DFT results

formula & system & theory & remark & result \\
\hline
the aqueous cleavage of the In-P bond of InCl2(H2O)-PH2 (a cluster model of InP) by HF & 3 further explicit waters, etchant at 1 mol/L, a path on which the metal first binds the new group & r2SCAN-D4/SMD//B3LYP-D4 & this method missed its lab check; includes the metal's uptake of water; the metal may hold too few waters & relative Gibbs energy of the pre-reactive complex (25 °C, separated reactants as zero) 6.5 kJ mol⁻¹; ΔG‡(TS1) vs. separated reactants (In–F formation + H transfer, 25 °C) 21.0 kJ mol⁻¹; G(first intermediate) − G(separated reactants) at 25 °C (intermediate with the bond intact and a new non-water group on the metal) 6.8 kJ mol⁻¹; ΔG of TS2 vs. separated reactants (H transfer, 25 °C) 48.1 kJ mol⁻¹; ΔG(separated reactants → Int2) at 25 °C, with the bond still intact and a new ligand other than water on the metal -4.5 kJ mol⁻¹; relative Gibbs energy of TS3 (In-P scission, 25 °C, separated reactants = 0) 14.1 kJ mol⁻¹ \\
Ge-F bond rupture in [GeF$_{4}$-F]⁻ by H$_{3}$O⁺ attack (aqueous acid hydrolysis) & 3 further explicit waters, etchant at 1 mol/L, associative path & ωB97M-V/SMD//B3LYP-D4 & this method missed its lab check & relative Gibbs energy of the pre-reactive complex (25 °C, separated reactants as zero) 26.8 kJ mol⁻¹; ΔG(INT) vs. separated reactants (adduct, 25 °C) 2.9 kJ mol⁻¹; ΔG$_{TS2}$ (Ge-F breaking + 2 H transfers, T = 25 °C, relative to the free reactants) 57.2 kJ mol⁻¹; relative free energy of the product complex (PC) at 25 °C, with the sum of the isolated reactants set to zero 16.5 kJ mol⁻¹ \\
the aqueous cleavage of the Si-O bond of SiF3-OSi(OH)3 (a cluster model of SiO2) by water (helped by H2PO4⁻) & 3 further explicit waters, etchant at 1 mol/L, associative path & r2SCAN-D4/SMD//B3LYP-D4 & this method missed its lab check & relative Gibbs energy of the pre-reactive complex (25 °C, separated reactants as zero) -8.1 kJ mol⁻¹; free-energy difference at 25 °C (first intermediate, an adduct, minus separated reactants) -16.1 kJ mol⁻¹; Gibbs energy ΔG of the 2nd intermediate (addition complex) relative to the infinitely separated reactants at 25 °C -33.7 kJ mol⁻¹; Int3 adduct free energy vs. free reactants (25 °C) 12.5 kJ mol⁻¹; TS4 Gibbs energy ΔG referenced to the separate reactants at 25 °C (Si–O bond rupture) 16.0 kJ mol⁻¹; relative free energy of the product complex (PC) at 25 °C, with the sum of the isolated reactants set to zero -3.4 kJ mol⁻¹ \\
wet-etch step in which aqueous OH⁻ breaks the In-N bond of the InN cluster model In(OH)$_{2}$(H$_{2}$O)-NH$_{2}$ & 3 further explicit waters, etchant at 1 mol/L, hydrolysis & PBE0-D3(BJ)/SMD//B3LYP-D4 & this method missed its lab check; includes the metal's uptake of water; the metal may hold too few waters & relative Gibbs energy of the pre-reactive complex (25 °C, separated reactants as zero) -16.6 kJ mol⁻¹; Gibbs energy of the activated complex for indium–nitrogen bond rupture minus that of the isolated reactants at 25 °C 8.3 kJ mol⁻¹; relative free energy of the product complex (PC) at 25 °C, with the sum of the isolated reactants set to zero 1.6 kJ mol⁻¹ \\
wet-etch step in which aqueous OH⁻ breaks the Si-O bond of the SiO$_{2}$ cluster model Si(OSiH$_{3}$)$_{2}$F-OSiH$_{3}$ & 3 further explicit waters, etchant at 1 mol/L, associative path & DLPNO-CCSD(T)/CBS//B3LYP-D4 plus ωB97M-V/SMD solvation & this method missed its lab check & relative Gibbs energy of the pre-reactive complex (25 °C, separated reactants as zero) 38.2 kJ mol⁻¹; ΔG(INT) vs. separated reactants (adduct, 25 °C) -22.0 kJ mol⁻¹; Gibbs energy of the Si–O cleavage transition state (TS2) at 25 °C measured from the reactants at infinite separation 31.1 kJ mol⁻¹; relative free energy of the product complex (PC) at 25 °C, with the sum of the isolated reactants set to zero -16.5 kJ mol⁻¹ \\
aqueous cleavage of the Ga-O bond of Ga(OH)2(H2O)-OIn(OH)2(H2O) (a cluster model of an oxide of In, Ga, Zn or Sn, such as IGZO or ITO) by HF with H3O⁺ & 3 further explicit waters, etchant at 1 mol/L, its parts already together, a path on which the metal first binds the new group & ωB97M-V/C-PCM//B3LYP-D4 & this method missed its lab check; includes the metal's uptake of water; the metal may hold too few waters; forms with a further bridge, which can be much lower, were left out & relative Gibbs energy of the pre-reactive complex (25 °C, separated reactants as zero) -113.2 kJ mol⁻¹; activation free energy from the separated reactants to the first transition state (Ga–F bond formation) at 25 °C -56.2 kJ mol⁻¹; G(first intermediate) − G(separated reactants) at 25 °C (intermediate with the bond intact and a new non-water group on the metal) -138.7 kJ mol⁻¹; ΔG of TS2 vs. separated reactants (H transfer, 25 °C) -73.7 kJ mol⁻¹; ΔG(separated reactants → Int2) at 25 °C, with the bond still intact and a new ligand other than water on the metal -74.5 kJ mol⁻¹; relative free energy of the product complex (PC) at 25 °C, with the sum of the isolated reactants set to zero -86.3 kJ mol⁻¹ \\
hydrolysis of the Si–F bond of Si(OH)$_{3}$-F in water & 3 further explicit waters, in pure water, associative path & LC-ωPBE-D3(BJ)/SMD//B3LYP-D4 & this method missed its lab check & relative Gibbs energy of the pre-reactive complex (25 °C, separated reactants as zero) 8.8 kJ mol⁻¹; Gibbs free energy of the first transition state (Si-O bond formation and 2 H transfers) relative to the separated reactants at 25 °C 55.5 kJ mol⁻¹; ΔG(INT) vs. separated reactants (adduct, 25 °C) 44.7 kJ mol⁻¹; Gibbs energy of the Si–F cleavage transition state (TS2) at 25 °C measured from the reactants at infinite separation 76.8 kJ mol⁻¹; relative free energy of the product complex (PC) at 25 °C, with the sum of the isolated reactants set to zero 24.1 kJ mol⁻¹ \\
Si-O bond breaking by acid hydrolysis (H$_{3}$O⁺, aqueous) in the Si(OSiH$_{3}$)$_{2}$(OH)-OSiH$_{3}$ cluster model of SiO$_{2}$ & 3 further explicit waters, etchant at 1 mol/L, associative path & ωB97M-V/C-PCM//B3LYP-D4 & this method missed its lab check; probably too high, as the hydronium must stay beside the bond & relative Gibbs energy of the pre-reactive complex (25 °C, separated reactants as zero) 43.1 kJ mol⁻¹; activation free energy from the separated reactants to the first transition state (Si–O bond formation) at 25 °C 93.5 kJ mol⁻¹; free-energy difference at 25 °C (first intermediate, an adduct, minus separated reactants) 95.2 kJ mol⁻¹; Gibbs free energy of TS3 (Si-O bond cleavage and H transfer) relative to the separated reactants at 25 °C 91.5 kJ mol⁻¹; relative free energy of the product complex (PC) at 25 °C, with the sum of the isolated reactants set to zero 55.4 kJ mol⁻¹ \\
aqueous cleavage of the Si-O bond of SiH3-OSiH3 (a cluster model of hydrogen silsesquioxane) by acid hydrolysis with H3O⁺ & 3 further explicit waters, etchant at 1 mol/L, associative path & LC-ωPBE-D3(BJ)/SMD//B3LYP-D4 & this method missed its lab check; probably too high, as the hydronium must stay beside the bond & relative Gibbs energy of the pre-reactive complex (25 °C, separated reactants as zero) 36.6 kJ mol⁻¹; free-energy difference at 25 °C (first intermediate, an adduct, minus separated reactants) 73.8 kJ mol⁻¹; ΔG of TS2 vs. separated reactants (H transfer, 25 °C) 71.8 kJ mol⁻¹; Gibbs energy ΔG of the 2nd intermediate (addition complex) relative to the infinitely separated reactants at 25 °C 69.6 kJ mol⁻¹; Gibbs free energy of TS3 (Si-O bond cleavage and H transfer) relative to the separated reactants at 25 °C 71.6 kJ mol⁻¹; relative free energy of the product complex (PC) at 25 °C, with the sum of the isolated reactants set to zero 50.9 kJ mol⁻¹ \\
the aqueous cleavage of the Si-O bond of Si(OH)-O at a corner of the prism Si6O9, on the edge between its two triangles, whose other corners bear H (a cluster model of SiO2) by HF & 3 further explicit waters, etchant at 1 mol/L, associative path & PBE0-D3(BJ)/SMD//B3LYP-D4 & this method missed its lab check & relative Gibbs energy of the pre-reactive complex (25 °C, separated reactants as zero) 18.1 kJ mol⁻¹; activation free energy from the separated reactants to the first transition state (Si–F bond formation) at 25 °C 49.2 kJ mol⁻¹; free-energy difference at 25 °C (first intermediate, an adduct, minus separated reactants) 41.8 kJ mol⁻¹; ΔG‡ of TS2 (2 H transfers) measured from the separated reactants at 25 °C 63.7 kJ mol⁻¹; Gibbs energy ΔG of the 2nd intermediate (addition complex) relative to the infinitely separated reactants at 25 °C 61.1 kJ mol⁻¹; relative Gibbs energy of TS3 (Si-O scission, 25 °C, separated reactants = 0) 66.4 kJ mol⁻¹ \\
reaction in water in which H$_{2}$O$_{2}$ oxidizes the Si–H bond of Si(SiH$_{3}$)$_{2}$(OH)–H (a molecular model of silicon) & 3 further explicit waters, etchant at 1 mol/L, multistep oxidation & ωB97M-V/C-PCM//B3LYP-D4 & this method missed its lab check & relative Gibbs energy of the pre-reactive complex (25 °C, separated reactants as zero) 25.0 kJ mol⁻¹; Gibbs free energy of the first transition state (Si-O bond formation and 3 H transfers) relative to the separated reactants at 25 °C 90.8 kJ mol⁻¹; ΔG(INT) vs. separated reactants (adduct, 25 °C) 35.1 kJ mol⁻¹; relative free energy of the product complex (PC) at 25 °C, with the sum of the isolated reactants set to zero -421.0 kJ mol⁻¹ \\
Sn–O bond cleavage in Sn(CH$_{3}$)(OH)$_{2}$-OSn(OH)$_{2}$CH$_{3}$ (tin-oxo photoresist cluster model) by NH$_{3}$ in aqueous solution & 3 further explicit waters, etchant at 1 mol/L, a path on which the metal first binds the new group & PBE0-D3(BJ)/SMD//B3LYP-D4 & this method missed its lab check; includes the metal's uptake of water; the metal may hold too few waters; forms with a further bridge, which can be much lower, were left out & relative Gibbs energy of the pre-reactive complex (25 °C, separated reactants as zero) 2.0 kJ mol⁻¹; activation free energy from the separated reactants to the first transition state (Sn–N bond formation) at 25 °C 16.3 kJ mol⁻¹; G(first intermediate) − G(separated reactants) at 25 °C (intermediate with the bond intact and a new non-water group on the metal) -11.7 kJ mol⁻¹; ΔG‡ of TS2 (2 H transfers) measured from the separated reactants at 25 °C 13.0 kJ mol⁻¹; ΔG(separated reactants → Int2) at 25 °C, with the bond still intact and a new ligand other than water on the metal -22.0 kJ mol⁻¹; relative Gibbs energy of TS3 (Sn-O scission, 25 °C, separated reactants = 0) 4.4 kJ mol⁻¹ \\